DFT results

[r²SCAN+rVV10] Y2Cu2O2(OH)SeS (R-3m): D_calc = 5.25 g cm⁻³, energy relative to the most stable decomposition products = 49 meV per atom, E_coh per atom = 5.45 eV atom⁻¹, density of states at the Fermi level = 0.25 per eV per atom
[r²SCAN] Hf5Sb4 (P63/mcm), (11-22) surface: surface energy γ = 0.9 J/m²
[r²SCAN] P2 S2 Sc2 Tl1 Zr1 (P6_3/mmc): D_calc = 5.10 g cm⁻³, energy relative to the most stable decomposition products = 11 meV per atom, E_coh per atom = 5.17 eV atom⁻¹, density of states at the Fermi level = 0.19 per eV per atom
[r²SCAN] Y4N2Te3 (P21/c): computed bandgap energy = 1.9 eV
[r²SCAN] Al1 Cu6 Ge2 Ni7 (Pmmm): atomic volume = 11 Å³/atom
[r²SCAN] C3 Mn7 (Pnma): magnetic moment = 0.0 Bohr magnetons per atom
[r²SCAN] GdLuScH3O3 (Imm2): largest atomic magnetic moment = 6.82 μB, Js = 0.00 T, energy of the lowest non-ferromagnetic order relative to the ferromagnetic state = -3 meV per magnetic atom
[HSE] Fe2 Ni13 O16 (C2/m): formation enthalpy = -1.5 eV atom⁻¹
[HSE] F2 La1 O2 Y1 (R3m): magnetic moment = 0.0 Bohr magnetons per atom
[r²SCAN] As1 C3 Hf2 Ti2 (P6_3/mmc): computed bandgap energy = 0.0 eV
[r²SCAN] Hg1 Ti1 (P4/nmm), nonmagnetic calculation: formation enthalpy = 0.0 eV atom⁻¹
[the study of doping limits (r²SCAN, against HSE06's band edges)] Ge1 Hg2 P2 Se4 Zn3 (P-4m2): p-type dopability limit above the valence band edge = 0.32 eV, n-type dopability limit below the conduction-band minimum (CBM) = -0.52 eV
[r²SCAN] ordered V2W0.5Mo1.5O11 (P1): formation enthalpy = -2.3 eV atom⁻¹
[r²SCAN] Ni5 Sn4 Zr4 (P-43m) (remark: the magnetic order is undecided): magnetic moment = 0.0 Bohr magnetons per atom
[r²SCAN] SrSi4O9 (C2/m): magnetic moment = 0.0 Bohr magnetons per atom
[r²SCAN+rVV10] Ag1 I1 S2 Se2 W2 (Pc): D_calc = 7.37 g cm⁻³, energy relative to the most stable decomposition products = 26 meV per atom, E_coh per atom = 4.74 eV atom⁻¹